DFT results

Compound & Space group & Case & Functional & Remark & Result & expt. \\
\hline
Al$_{3}$AgLa$_{2}$CaGe$_{2}$ & Amm2, no. 38 & - & DFT (PBEsol) & - & minimum optical phonon frequency ω$_{min}$ at the Γ point (imaginary modes negative) 78.64 cm^-1; λ$_{ep}$ 0.589; electron mean free path (EMFP) at 300 K 3.442 nm & - \\
Cd$_{6}$S$_{3}$Se$_{2}$Te & P3m1, no. 156 & - & TASK & - & harmonic average of the effective mass of holes over crystal directions 0.404 m_0 & - \\
Ga$_{2}$InCo$_{3}$Sc$_{6}$ & Cmmm, no. 65 & - & DFT (r2SCAN) & doubtful & isotropic aggregate V$_{S}$ 3.261 km/s; Debye temperature derived from elastic moduli 411.2 K & - \\
Sn2Ge2SSe3 & Pm & +2% biaxial strain in the (001) plane & r2SCAN+rVV10 & - & minimum optical phonon frequency ω$_{min}$ at the Γ point (imaginary modes negative) 37.84 cm^-1 & - \\
Ir$_{7}$Fe & Fm-3m, no. 225 & - & r2SCAN+rVV10 & not the ground state & DOS near E$_{F}$ (about ±0.2 eV) 0.758 states/eV per atom; spin polarization ratio near the Fermi energy 2.74 %; maximum local spin moment 3.478 Bohr magnetons & - \\
BiLaCs$_{2}$Se$_{4}$ & P2/m, no. 10 & - & PET-OMat-S (machine-learned potential) & without LO-TO splitting & highest phonon wavenumber at q = 0 (without LO–TO splitting) 155 cm^-1 & - \\
IrSF & P3m1, no. 156 & - & rVV10 & - & ΔH$_{f}$ -0.96 eV per atom & - \\
RbCsH$_{4}$N$_{2}$ & Pm, no. 6 & ε$_{biax}$ = -1.5% in the (001) plane & DFT (PBEsol) & without LO-TO splitting & highest phonon wavenumber at q = 0 (without LO–TO splitting) 3345 cm^-1 & - \\
CuRhTe$_{4}$ & P2/m, no. 10 & - & MACE-MPA-0 (machine-learned potential) & - & minimum optical phonon frequency ω$_{min}$ at the Γ point (imaginary modes negative) 57.42 cm^-1 & - \\
sphalerite-type cadmium telluride & - & - & DFT (LDA) & - & ν$_{H}$ 0.353; polycrystalline longitudinal elastic wave velocity v$_{l}$ 3.319 km/s; isotropic aggregate V$_{S}$ 1.580 km/s; Debye temperature derived from elastic moduli 164.8 K & Poisson's ratio = 0.41 (zincblende), longitudinal speed of sound = 3.4 km/s (zincblende, 300 K), transverse speed of sound = 1.7 km/s (zincblende, 300 K), Debye temperature = 160 K (zincblende, calorimetric, low-temperature limit) \\
SrMg$_{2}$S$_{3}$ & P-3m1, no. 164 & - & DD-RSH-CAM & - & computed direct band gap 4.362 eV & - \\
Al$_{3}$IrMg$_{2}$ & R-3m, no. 166 & - & vdW-DF3-opt2 & - & ΔH$_{f}$ -0.38 eV per atom & - \\
Ruddlesden-Popper Ba2SnO4 & I4/mmm & - & DFT (r2SCAN) & - & a-axis length 4.159 Å; lattice parameter c 13.31 Å; density 6.598 g cm⁻³; average nearest-neighbor distance 2.235 Å & a = 4.14, c = 13.295 Å (K2MgF4 type); Ba2SnO4 (I4/mmm): density = 6.4 g/cm³ (nanostructure, experimental, nanocrystalline powder, hydrostatic in toluene) \\
Nb2VMo & F-43m & - & MS-PBEl & - & computed band-gap energy 0.00 eV & - \\
silicon monoselenide & Cmc2$_{1}$, no. 36 & - & hybrid DFT (HSE06) & doubtful: it includes the strain energy of another functional's geometry & ΔH$_{f}$ -0.34 eV per atom & - \\
CuZnPt$_{2}$Ba$_{4}$Sb$_{4}$ & Imm2, no. 44 & uniaxially strained by -3% along [001], zero transverse strain & DFT (r2SCAN) & without LO-TO splitting & highest phonon wavenumber at q = 0 (without LO–TO splitting) 201 cm^-1 & - \\
Hg$_{4}$CdTe$_{5}$ & R3m, no. 160 & - & Stillinger-Weber (force field) & - & volume per atom 33.8 Å³/atom & - \\
V$_{4}$C & I4$_{1}$/amd, no. 141 & - & hybrid DFT (HSE06) & - & ΔH$_{f}$ -0.35 eV per atom & - \\
Ru2W3CN4 & P3m1 & on the lattice of Ti2W3CN4 & AM05 & - & computed band-gap energy 0.00 eV & - \\
LiNbO3-type MgTiO3 & R3c & +2% uniaxial strain along [11-20] & DFT (PBEsol) & - & minimum optical phonon frequency ω$_{min}$ at the Γ point (imaginary modes negative) 234.3 cm^-1; mean high-frequency relative permittivity 5.152; directionally averaged long-wavelength refractive index 2.270 & unstrained MgTiO3 (geikielite (hexagonal), R-3): refractive index = 2.19 (mean index) \\
Pd3Ni3Ge2Si & P-62m & - & SG4 & - & DOS near E$_{F}$ (about ±0.2 eV) 0.275 states/eV per atom & - \\
LaCeIr2Ga6 & Amm2 & -1% biaxial strain in the (001) plane & SOGGA & - & DOS near E$_{F}$ (about ±0.2 eV) 0.891 states/eV per atom; strain-induced change in total energy 1.266 meV per atom; direction-averaged in-plane stress σ$_{ip}$ (positive for tension) -1.051 GPa & - \\
GaCo$_{2}$Y$_{3}$ & P4/mmm, no. 123 & - & DFT (r2SCAN) & - & ΔH$_{f}$ -0.34 eV per atom & - \\
Zn2Zr3O8 & C2/m & - & SevenNet-0 (machine-learned potential) & without LO-TO splitting & highest phonon wavenumber at q = 0 (without LO–TO splitting) 635 cm^-1 & - \\